DFT results

At the rVV10 level, substitutional Hg on the Tl site (Hg_Tl) (site 1 of 2) in Tl₂YAcSe₄ (space group P2/m) (site fraction 1/8) (remark: doubtful: the moment doesn't fit the electron count, so bands are partly filled on this k-mesh) shows a calculated maximum bandgap in the neighbourhood of the Fermi energy of 0.975 eV and a calculated gap between the highest occupied and lowest unoccupied levels of 0.000 eV.
At the HSEsol level, Hg₂MgTe₃(100) surface (space group Imm2) (t_film = 9.2 Å) shows a calculated minimum direct band gap of 1.779 eV.
At the r²SCAN level, NiPt₃(100) surface (space group I4/mmm) (t_film = 3.8 Å) shows a total magnetic moment per atom of 0.49 μB/atom.
At the r²SCAN+D3(BJ)-ATM level, PdZr₂Ge₂(100) surface (space group P4/mbm) (t_film = 6.6 Å) shows a vacuum work function of 3.49 eV.
At the GGA-PBEsol level, ordered In₀.₂Ga₀.₂Al₀.₆Sb (space group Cm) shows a polycrystalline longitudinal elastic wave velocity vl of 4.261 km s⁻¹, a polycrystalline transverse sound velocity of 2.383 km s⁻¹ and a θD^el of 253.8 K.
At the HSE level, the (110) surface of orthorhombic PtSi (space group Pnma) (4.5 Å film) (remark: doubtful: it includes the strain energy of another functional's geometry) shows a surface energy of 1.59 J/m².
At the LDA level, RhIr₂Sc₄ (space group R-3m) shows a calculated Eg of 0.00 eV.
According to HSE, IrFeRuSi(110) surface (space group F-43m) (t_film = 4.2 Å) has a vacuum work function of 4.77 eV.